DFT results

DFT (LDA) run on Ga8Al3 (100) surface (space group No. 12), 12.8-Å-thick slab finished: computed band gap = 0.00 eV